When the neutral phosphorus self-interstitial in trigonal GaAl₅P₃As₃ in P3m1, trigonal (periodic cell with 48 atoms) is calculated with PBEsol (remark: doubtful: two programs disagree under PBEsol), the net spin moment of the cell is 0.996 μB.
We ran PBEsol on substitutional carbon on the nitrogen site in tetragonal CrN in I4/mmm, tetragonal (1 out of 16) and found that its net spin moment of the cell is 2.198 μB and its largest spin moment on one atom is 1.862 μB.
When Au substituting for Mg (site 3 of 3) in Mg5ZnO6 in Cmmm (1 in 20) is calculated with PW91, the net spin moment of the cell is 1 μB and the largest spin moment on one atom is 0.471 μB.
When substitutional carbon on the nitrogen site (site 4 of 4) in trigonal GaAl₃N₄ in P3m1, trigonal (biaxial ε∥ = +3% on (0001), 6.25% C) is calculated with r2SCAN+D3(BJ) (remark: doubtful), the net spin moment of the cell is 1 μB and the largest spin moment on one atom is 0.316 μB.
We ran vdW-DF-cx on a neutral Cu vacancy in Cu2PtWO6 in R-3 (40-atom cell) (remark: doubtful: the run may have ended in a false, metastable or unconverged electronic or spin state) and found that its net spin moment of the cell is 0.004 μB and its largest spin moment on one atom is 0.001 μB.
When substitutional arsenic on the sulfur site (site 2 of 3) in rhombohedral Sn₄S₇Se in R3m, rhombohedral (7.14% As doping) is calculated with HSE06 (remark: doubtful: the k-mesh, or the interpolation on it, may be too coarse), the net spin moment of the cell is 0.500 μB and the largest spin moment on one atom is 0.149 μB.
We ran r2SCAN+D3(BJ)-ATM on neutral interstitial hydrogen in monoclinic Mg₄HfTiO₈ in C2/m, monoclinic (periodic cell with 28 atoms) (remark: doubtful) and found that its net spin moment of the cell is 1 μB and its largest spin moment on one atom is 0.341 μB.
We ran PBE+D3(BJ) on substitutional antimony on the molybdenum site (site 1 of 3) in trigonal WMo₃S₄Se₄ in P3m1, trigonal (1 out of 9) (remark: doubtful) and found that its net spin moment of the cell is 0.099 μB and its largest spin moment on one atom is 0.031 μB.
We ran LDA on a neutral As vacancy (next to 3 Al and 1 Ga) in CuPt-ordered GaAlAs2 in R3m (28-atom cell) (remark: doubtful) and found that its net spin moment of the cell is 0.468 μB and its largest spin moment on one atom is 0.108 μB.
We ran PBE on substitutional molybdenum on the niobium site in cubic TiNbCo₄ in F4̄3m, cubic (1 out of 4) (remark: doubtful) and found that its net spin moment of the cell is 6.019 μB.
We ran r2SCAN on substitutional hydrogen on the oxygen site in monoclinic RbSO₂F in P2₁/m, monoclinic (12.5% H doping) and found that its net spin moment of the cell is 1 μB and its largest spin moment on one atom is 0.366 μB.
We ran PBEsol on Sb substituting for Ge in ZnGeN2 in R3m (1 in 7) (remark: doubtful: the moment doesn't fit the electron count, so bands are partly filled on this k-mesh) and found that its net spin moment of the cell is 0.896 μB and its largest spin moment on one atom is 0.134 μB.
We ran PBEsol on a neutral Al vacancy (site 1 of 2) in Al2TaNbN4O2 in P1 (30-atom cell) and found that its net spin moment of the cell is 2.998 μB and its largest spin moment on one atom is 0.585 μB.
We ran RPBE on a neutral sodium vacancy (4-fold site) in phase III Na₂SO₄ (periodic cell with 28 atoms) and found that its net spin moment of the cell is 0.996 μB and its largest spin moment on one atom is 0.091 μB.
We ran r2SCAN+D3(BJ) on substitutional phosphorus on the selenium site in hexagonal Al₂SeS in P6̄m2, hexagonal (12.5% P doping) (remark: doubtful) and found that its net spin moment of the cell is 1 μB.
We ran HSE06 on substitutional boron on the carbon site (site 6 of 6) in trigonal SnSi₅C₆ in P3m1, trigonal (1 out of 24) (remark: doubtful) and found that its net spin moment of the cell is 0.000 μB and its largest spin moment on one atom is 0.109 μB.